DFT results

triclinic GdReO4Cl (P-1) | PBE+U | volume: 18.4 Å³/atom